Simulation summary

compound, symmetry, functional, remark, result
TlCsCO3, C2/m, r2SCAN meta-GGA, -, calculated Eg^dir 3.54 eV; calculated SOC-corrected band gap 3.42 eV
CsTl2U3S8, Cm, HSE06 hybrid DFT, -, calculated Eg^dir 1.56 eV
Bi3Ca6P, C2/m, HSE06 hybrid DFT, -, calculated Eg^dir 1.23 eV; calculated SOC-corrected band gap 0.82 eV; calculated Eg^dir (with SOC) 0.82 eV
Rh2NiO4, I41/amd, HSE06 hybrid DFT, -, calculated Eg^dir 2.49 eV
ZrZnF6, R-3, HSE06 hybrid DFT, -, calculated Eg^dir 8.66 eV; calculated SOC-corrected band gap 8.49 eV
PrLaK2O4, P2/m, HSE06 hybrid DFT, 4f levels left out, calculated Eg^dir 5.02 eV
PdPbCsF6, Imma, HSE06 hybrid DFT, -, calculated Eg^dir 2.97 eV
C14H14CoO7, C2/c, HSE06 hybrid DFT, -, calculated Eg^dir 3.76 eV
GaAgTl2F6, Fm-3m, HSE06 hybrid DFT, -, calculated Eg^dir 4.57 eV; calculated SOC-corrected band gap 4.35 eV; calculated Eg^dir (with SOC) 4.35 eV
Na3AlS3, P21/c, HSE06 hybrid DFT, -, calculated Eg^dir 4.07 eV; calculated SOC-corrected band gap 4.07 eV
NpAg2Rb2Se4, C2/m, HSE06 hybrid DFT, -, calculated Eg^dir 1.55 eV
Y3Na3TeS8, R-3m, HSE06 hybrid DFT, -, calculated Eg^dir 2.65 eV; calculated SOC-corrected band gap 2.37 eV; calculated Eg^dir (with SOC) 2.58 eV
magnesite (MgCO3), R-3c, GW (G0W0@r2SCAN), -, calculated Eg^dir 9.59 eV; spectral weight of the quasiparticle peak at the VBM 0.81; QP weight at the CBM 0.85
RbAlF4, Pmmn, HSE06 hybrid DFT, -, calculated Eg^dir 9.62 eV; calculated SOC-corrected band gap 9.58 eV
Ca5PoSe4, I4/m, r2SCAN+rVV10, -, calculated Eg^dir 2.67 eV; calculated SOC-corrected band gap 1.83 eV
IrBiYO6, P-31c, HSE06 hybrid DFT, -, calculated Eg^dir 1.05 eV